DFT results

r2SCAN run on amorphous form of InGaZnO4, O atom (bonded to 1 In, 1 Ga and 1 Zn; 2.60 Å from the defect) at interstitial H (charge -1; as H on metal; nearest metals Zn at 1.7 Å, Ga at 1.7 Å, Ga at 3.1 Å, In at 3.4 Å and In at 3.4 Å) (remark: not checked against measurements; a learned potential made the glass; usually not the lowest form at this charge; includes a lasting rearrangement of the glass; without the cell's charged background, about 0.2 eV higher per unit of positive charge; with the core hole its sign may differ) finished: initial-state O 1s binding-energy shift (relative to its element's mean in the defect-free film) = -0.49 eV, initial-state O 1s binding-energy shift (relative to the same atom without the defect) = -0.59 eV
r²SCAN-D4//ωB97X-D3(BJ) run on dissociative ionization of gaseous PH(NH2) to PH⁺ + NH2 + 2e⁻ by electron impact (remark: not checked against measurements; a structure keeps a stray imaginary mode) finished: thermochemical threshold energy at 0 K = 13.56 eV
r2SCAN run on nitrogen substituting for oxygen in amorphous indium gallium zinc oxide (In:Ga:Zn = 1:4:1) (remark: a learned potential made the glass; not checked against measurements, and a related check on crystals missed; a single hole may be bound too weakly) finished: standard deviation over sites of the transition level (+1/0) = 0.36 eV, standard deviation over sites of the transition level (0/-1) = 0.37 eV, standard deviation over sites of the transition level above valence band (+1/0) = 0.33 eV, standard deviation over sites of the transition level above valence band (0/-1) = 0.33 eV
RPBE//r²SCAN+rVV10 run on amorphous SiO2 with an OH coverage of 4.1 nm⁻², etch step (*O)3Si(OH) + SF4(g) → (*O)3SiF + SF3(OH)(g) (SF4 replacing OH), at a site where one Si atom starts bonded to O at 1.59, O at 1.61, O at 1.64, O at 1.65 Å, 1.45 nm² cell (remark: r2SCAN+rVV10 missed its lab check on barriers; one patch of a glass that a learned potential made; one site of one small amorphous model; the surface is metastable, as it has a lower form) finished: activation barrier (from the adsorbed state) = 1.50 eV, transition-state energy (relative to the separated reactants) = 1.46 eV, reverse barrier (from the adsorbed products) = 1.45 eV
r2SCAN run on monoclinic HfO2, Si-O pair (Si_Hf–O_i), charge -2, on the O site with 3 Hf at 2.04 to 2.14 Å (remark: such values missed their lab check) finished: initial-state O 1s binding-energy shift from the perfect crystal (one atom 3.3 Å from the defect's centre) = -1.09 eV, initial-state O 1s binding-energy shift from the perfect crystal (one atom 3.8 Å from the defect's centre) = -0.82 eV, initial-state O 1s binding-energy shift from the perfect crystal (one atom 4.0 Å from the defect's centre) = 0.15 eV, initial-state O 1s binding-energy shift from the perfect crystal (one atom 4.1 Å from the defect's centre) = -0.62 eV, initial-state O 1s binding-energy shift from the perfect crystal (one atom 4.4 Å from the defect's centre) = 0.22 eV, initial-state O 1s binding-energy shift from the perfect crystal (one atom 5.1 Å from the defect's centre) = 0.20 eV
LAK run on lanthanum on hafnium's site in a stack of monoclinic HfO2(010) sandwiched between TiN(001) electrodes, 8.3 Å from the electrode's outer plane at interface 1, in the monoclinic HfO2, at a site bonded to 7 O, 9.4×10¹³ per cm² (remark: one site in one model; not checked against measurements) finished: formation energy at the electrode's Fermi level (against double hcp La and hcp Hf) = 0.77 eV
LAK on r²SCAN geometries run on amorphous form of Ga2O3, Ga atom (with a share of the trapped electrons; neighbours O at 1.90, 1.96 and 1.99 Å; nearest metal Ga at 2.49 Å; 1.62 Å from the defect) at an O vacancy (charge 0; the missing O was bonded to 3 Ga; nearest metals Ga at 1.6 Å, Ga at 1.6 Å, Ga at 3.0 Å, Ga at 3.1 Å and Ga at 3.8 Å) (remark: such values missed their lab check; a learned potential made the glass) finished: quadrupole coupling C_Q of ⁷¹Ga = -25.9 MHz, field-gradient asymmetry η = 0.28
PBE0-D3(BJ)//ωB97X-D3(BJ) run on product complex for the gas-phase ligand-exchange reaction In(CH3)3 + SiH2Cl2 → In(CH3)2Cl + SiH2ClCH3, singlet (remark: not checked against measurements) finished: enthalpy at 298 K relative to the separated reactants = -112.4 kJ/mol
HSE06 ΔSCF on r²SCAN geometries run on amorphous In-Zn oxide (In:Zn = 1:2), In atom (with a share of the trapped electrons; neighbours O at 2.16, 2.16, 2.16 and 2.25 Å; nearest metal Zn at 2.87 Å; 1.77 Å from the defect) at an O vacancy (charge 0; the missing O was bonded to 2 In and 2 Zn; nearest metals Zn at 1.7 Å, In at 1.8 Å, In at 2.1 Å, Zn at 2.9 Å and Zn at 3.5 Å) (remark: not checked against measurements; a learned potential made the glass; it may ionize in a larger cell) finished: core-level In 3d binding-energy shift (relative to its element's mean in the defect-free film) = -0.64 eV
ωB97M-V//ωB97X-D3(BJ) run on gas-phase dissociative electron attachment e⁻ + GeCl2(SMe2) → GeCl2⁻ + Me2S (remark: not checked against measurements) finished: thermochemical threshold energy at 0 K = -0.64 eV
HSE06 run on periclase (MgO), Pt substitutional on Mg (PtMg), in its lowest form at each charge (remark: the supercell may bias an open shell's anisotropy; not checked against measurements) finished: slope of the formation energy with tensile biaxial strain in the (001) plane (charge +1, Fermi level at the valence band top, minimum over orientations) = -114 meV/%, slope of the formation energy with tensile biaxial strain in the (001) plane (charge +1, Fermi level at the valence band top, maximum over orientations) = 15 meV/%, slope of the formation energy with tensile strain under uniaxial stress along [110] (charge +1, Fermi level at the valence band top, minimum over orientations) = -55 meV/%, slope of the formation energy with tensile strain under uniaxial stress along [110] (charge +1, Fermi level at the valence band top, maximum over orientations) = 7 meV/%
RPBE on rescaled rev-vdW-DF2 geometries run on Cl in place of one Si atom 1.9 Å below the Si-terminated PtSi(011) surface, axes b < a < c (remark: the same calculation in rev-vdW-DF2 missed its lab check on pure metals; metastable, as a structure with a displaced host atom lies over 1 eV lower) finished: substitution energy (Cl taken from gaseous HCl minus ½ H2, Si returned to solid Si) = 3.81 eV, segregation energy (from the like site 5.1 Å deep, negative if this site is favored) = 0.33 eV
HSE06 run on alpha-Al2O3, interstitial Al (Al_i), charge 0, spin 1/2, about C3 symmetry, nucleus: O with 4 Al at 1.81 to 2.02 Å, 1.81 Å from the atom with the most spin, mean of 3 alike (remark: the state is in doubt) finished: principal ¹⁷O hyperfine value (smallest in size) = -71.7 MHz, principal ¹⁷O hyperfine value (middle in size) = -71.9 MHz, principal ¹⁷O hyperfine value (largest in size) = -95.7 MHz, core-polarization part of the isotropic ¹⁷O hyperfine coupling = 4.96 MHz
rev-vdW-DF2//r²SCAN+rVV10 run on otherwise clean GaN(10-10), reaction In(CH3)3(g) + NH2* → NH(In(CH3)2)* + CH4(g) (exchange with a surface group; the two bonds swap partners) at a surface Ga atom, a neighbouring N bears H, 1.32 nm² cell (remark: not checked against measurements; a lower path may exist; other bonds change too) finished: activation barrier (from the start of the path) = 2.01 eV, transition-state energy (relative to the separated reactants) = 0.25 eV, reverse barrier (from the adsorbed products) = 2.46 eV
HSE06 ΔSCF on r²SCAN geometries run on zinc-blende InP (F-43m, cubic), interstitial In (In_i), charge +3, atom: P with 5 In at 2.58 to 2.71 Å, 2.6 Å from the defect (remark: such values missed their lab check, which had only other elements; one k-point can split like atoms by about 0.3 eV) finished: core-level P 2p binding-energy shift (relative to the perfect crystal) = 1.05 eV
r²SCAN-D4/SMD//B3LYP-D4 with no outer waters run on the aqueous half-reaction [MoOF4(OH)]⁻ + H⁺ + e⁻ ⇌ [MoOF4(H2O)]⁻ (remark: the same calculation in ωB97M-V/SMD missed its lab check; the method's mean absolute error on like measurements is 0.26 V) finished: standard reduction potential vs SHE = 0.33 V
transition-state theory with Eckart tunneling on ωB97M-V//ωB97X-D3(BJ) run on the gas-phase protolysis MoO2I2 + CH3OH → MoO2(CH3O)I + HI (remark: this method missed its lab check on rates) finished: log10 of the rate constant in cm³ molecule⁻¹ s⁻¹ (100 °C, high-pressure limit) = -20.0, log10 of the rate constant in cm³ molecule⁻¹ s⁻¹ (200 °C, high-pressure limit) = -18.8, log10 of the rate constant in cm³ molecule⁻¹ s⁻¹ (300 °C, high-pressure limit) = -18.0, log10 of the rate constant in cm³ molecule⁻¹ s⁻¹ (400 °C, high-pressure limit) = -17.4
transition-state theory on optB88-vdW//r²SCAN+rVV10 run on bare ruthenium(0001), reaction [C8H10N]* + HfCp(NMe2)3 → NMe2* + [C8H10N]Hf(C5H5)(NMe2)2* (HfCp(NMe2)3 = (cyclopentadienyl)tris(dimethylamido)hafnium) at a full inhibitor layer of N,N-dimethylaniline (bound by PhNMe2 → C8H10N* + ½ H2; 1.9 per nm²), 1.57 nm² cell, gas at 10 Pa (remark: not checked against measurements; from a constrained structure, not a true saddle; the final products' energy is unknown; with estimated vibrations) finished: log10 of the net rate per site in s⁻¹, ignoring competing reactions (150 °C) = -58.7, log10 of the net rate per site in s⁻¹, ignoring competing reactions (250 °C) = -48.8, log10 of the net rate per site in s⁻¹, ignoring competing reactions (350 °C) = -42.1
B2GP-PLYP-D3(BJ)//ωB97X-D3(BJ) run on the gas-phase dissociative ionization e⁻ + SiCl2(SMe) → SiCl2⁺ + SMe + 2 e⁻ (remark: not checked against measurements) finished: thermochemical threshold energy at 0 K = 11.45 eV
LAK with a full core hole on r²SCAN geometries run on amorphous oxide with a metal composition of In:Ga:Zn = 3:1:2, O atom (neighbours Ga at 1.87 Å (which has 4 O), In at 2.17 Å (5 O), In at 2.21 Å (6 O); 2.96 Å from the defect) at an O vacancy (charge 0; the missing O was bonded to 1 In, 1 Ga and 2 Zn; nearest metals Ga at 1.7 Å, Zn at 1.8 Å, Zn at 1.9 Å, In at 2.6 Å and Ga at 3.3 Å) (remark: such values missed their lab check; a learned potential made the glass) finished: shift of the onset of the O K-edge absorption (relative to the same atom without the defect) = -0.22 eV, shift of the centroid of the O K-edge absorption (relative to the same atom without the defect) = -0.22 eV
r2SCAN run on amorphous oxide with a metal composition of In:Ga:Zn = 2:1:1, O atom (bonded to 1 Ga and 2 Zn; 3.99 Å from the defect) at interstitial H (charge +1; as a hydroxyl; nearest metals In at 2.6 Å, In at 2.7 Å, In at 2.7 Å, Zn at 2.8 Å and Ga at 3.2 Å) (remark: not checked against measurements; a learned potential made the glass; without the cell's charged background, about 0.2 eV higher per unit of positive charge; with the core hole its sign may differ) finished: initial-state O 1s binding-energy shift (relative to its element's mean in the defect-free film) = -0.16 eV, initial-state O 1s binding-energy shift (relative to the same atom without the defect) = 0.07 eV
PBEsol ΔSCF on r²SCAN+rVV10 geometries run on GaAs(110) with 1 ML of OH on Ga and 1 ML of H on As (1 ML = one per top-layer atom of that element), surface O atom (bonded to H and Ga; level with the surface's top heavy atom; one of 6 alike) (remark: its lab check passed, but had no case like this; the surface is metastable, as it has a lower form) finished: core-level O 1s binding energy (from the vacuum level, calibrated to one measured line) = 535.70 eV
PBEsol ΔSCF on r²SCAN+rVV10 geometries run on Mo(110) surface with a 1/2 ML (2×1) oxygen overlayer in threefold sites, S atom (bonded to 2 H, and to Mo of the surface) of intact adsorbed H2S, coverage 0.89 per nm² (remark: not checked against measurements; at best metastable, as a reacted form is lower) finished: core-level S 2p3/2 binding-energy shift (relative to S bonded to 2 H in gaseous H2S, after adding the adsorbate-free surface's work function) = -1.01 eV
r²SCAN+rVV10 run on CO/fluorinated m-ZrO2(-111) (18.0 F nm⁻²), coverage 0.75 per nm², intact (remark: the surface is metastable, as it has a lower form) finished: shortest bond from adsorbate C to surface Zr = 2.70 Å, largest change in C-O bond length on adsorption = -0.006 Å
rev-vdW-DF2 run on the reaction Ta(NH2)Cl2* + H* → Ta(NH2)Cl* + HCl* on N-terminated ε-TaN(10-11) (remark: this method missed its lab check; a much lower path may exist; the saddle is mainly another motion than the bond's breaking; a reactant or product has no intact minimum) finished: activation barrier from the separately adsorbed reactants = 3.16 eV
scalar-relativistic r²SCAN run on isolated neutral He–Cd diatomic system, lowest electronic state found, the interaction energy over the bare nuclei's repulsion (remark: not checked against measurements) finished: screening function (0.07 Å apart) = 0.567, screening function (0.1 Å apart) = 0.470, screening function (0.125 Å apart) = 0.405, screening function (0.15 Å apart) = 0.353, screening function (0.2 Å apart) = 0.279, screening function (0.25 Å apart) = 0.227
transition-state theory on r²SCAN+rVV10 run on bare C54-TiSi2(001), reaction Hf(NMe2)4 → C8H23HfN4* + H* (by C-H scission; Hf(NMe2)4 = tetrakis(dimethylamido)hafnium) at a full inhibitor layer of acetic acid (bound by AcOH → C2H3O2* + H*; 3.2 per nm²), less one molecule per cell,, 1.57 nm² cell, gas at 10 Pa (remark: not checked against measurements; assumes that the H is carried off; the slab has a lower form; with estimated vibrations) finished: log10 of the net rate per site in s⁻¹, ignoring competing reactions (150 °C) = -0.3, log10 of the net rate per site in s⁻¹, ignoring competing reactions (250 °C) = -1.5, log10 of the net rate per site in s⁻¹, ignoring competing reactions (350 °C) = -2.4
HSE06 + transition-state theory with r²SCAN prefactors run on H_i in a-In-Ga-Zn-O (In:Ga:Zn = 1:1:4), 156-atom sample no. 5 (remark: a learned potential made the glass; the activation energy is too high, to judge by measurements) finished: activation energy of the defect's diffusivity (charge +1, 100 to 400 °C) = 1.36 eV, log10 of the diffusivity's Arrhenius prefactor in cm²/s (charge +1, 100 to 400 °C) = -0.4
harmonic transition-state theory on optB88-vdW//rev-vdW-DF2 run on reaction Co(CH3NC(CH3)NCH2)(Me-amd)* → Co(Me-amd)* + CH3NC(CH3)NCH2* on Al/Co-terminated CoAl(110), Me-amd: N,N'-dimethylacetamidinate (remark: the same calculation in rev-vdW-DF2 missed its lab check on barriers; only an estimate, as no saddle converged) finished: log10 of the forward rate constant in s⁻¹ (200 °C) = 7.1, log10 of the forward rate constant in s⁻¹ (300 °C) = 7.9, log10 of the forward rate constant in s⁻¹ (400 °C) = 8.4, log10 of the backward rate constant in s⁻¹ (300 °C, per site at unit coverages) = 6.9
r2SCAN run on amorphous In-Zn oxide (In:Zn = 1:3), O vacancy holding one H (charge +1) (remark: not checked against measurements; a learned potential made the glass; without the cell's charged background, about 0.2 eV higher per unit of positive charge; with the core hole its sign may differ; some sites aren't minima in HSE06; some sites include a lasting rearrangement of the glass) finished: initial-state O 1s binding-energy shift (averaged over the O within 4 Å of the defect, relative to the same atoms without it, mean over 12 sites) = 0.09 eV, initial-state O 1s binding-energy shift (averaged over the O within 4 Å of the defect, relative to the same atoms without it, lowest of 12 sites) = 0.03 eV, initial-state O 1s binding-energy shift (averaged over the O within 4 Å of the defect, relative to the same atoms without it, highest of 12 sites) = 0.15 eV
r²SCAN+rVV10 run on single Ti adatom on freestanding graphene with a six-atom vacancy where one complete ring is removed (remark: this method missed its lab check) finished: binding energy (at its deepest site, against the free atom, positive if bound) = 8.03 eV, energy relative to bulk Ti (at its deepest site) = -3.15 eV, energy relative to an adatom on the pristine sheet (at its deepest site) = -6.53 eV
HSE06 run on Ga vacancy near the interface of Al2O3 on GaN(0001), 6.1 Å into the GaN from interface 1, the Ga face, (0001), of GaN against Al2O3, at a site bonded to 4 N (remark: one site in one model; this method missed its lab check) finished: isotropic N-14 hyperfine coupling of the atom with the most spin (charge state -1) = 19.4 MHz